Calculated properties

r²SCAN run on Fe13 La6 Sn1 (I4/mcm, #140) finished: total magnetic moment per atom = 0.00 μB per atom
r²SCAN run on Cu3 F1 O3 (P-1, #2) finished: formation energy relative to the convex hull = 108 meV/atom, cohesive energy of the solid = 3.85 eV per atom, density ρ = 5.85 g/cm^3
r²SCAN run on C1 Sc1 Sn2 Y3 (Immm, #71) finished: color coordinate L* = 75, CIE 1976 a* coordinate = -1, b* value = 10, C*_ab = 10
r²SCAN run on Cu1 Mg1 Pt1 Zn1 (I-4m2, #119) finished: interband part of Im ε(ω) at a photon energy of 3 eV = 11, interband part of Im ε(ω) at a photon energy of 5 eV = 6.1
r²SCAN run on Hf1 Mn2 Se4 (P4_122, #91) finished: average Bader volume per Mn atom = 14.0 Å³, average Bader volume per Hf atom = 13.3 Å³, average Bader volume per Se atom = 31.7 Å³
r2SCAN+rVV10 run on Ba3 Bi1 P1 (Pnma, #62) finished: formation energy relative to the convex hull = 0.0 meV/atom, cohesive energy of the solid = 3.78 eV per atom, density ρ = 5.01 g/cm^3, energy of formation including the spin-orbit interaction = -1.217 eV per atom
r2SCAN+U run on Cr2 Mo1 O6 V1 (R3, #146) finished: total magnetic moment per atom = 0.10 μB per atom
r2SCAN shifted to the HSE06 gap + SOC run on Br8 Cs1 Sb1 Zn2 (R-3, #148) finished: photon energy at which the direct absorption coefficient reaches 1 μm⁻¹ = 3.37 eV, computed absorption onset energy minus bandgap = 0.12 eV, photon energy at which the direct absorption coefficient reaches 10 μm⁻¹ = 3.50 eV, linear absorption coefficient (direct transitions, 589 nm) = 0.00 per μm, maximum theoretical PV efficiency for a 0.5-micrometer-thick absorber (direct absorption only) = 1.8 %
r2SCAN+rVV10 run on Ag2HgSnBr6 (R3) finished: formation energy relative to the convex hull = 46 meV/atom, cohesive energy of the solid = 2.49 eV per atom, density ρ = 5.81 g/cm^3, energy of formation including the spin-orbit interaction = -0.536 eV per atom
r2SCAN+rVV10 run on Br3 Ca3 P1 (I4_132, #214) finished: volume = 28.7 A^3/atom
HSE run on H2 Mn3 Na1 O12 P3 (C2/c, #15) finished: computed VBM–CBM gap = 4.92 eV
r²SCAN run on Mn7 N2 Zn1 (P4/mmm, #123) finished: electronic density of states at the Fermi level N(E_F) = 0.24 per eV per atom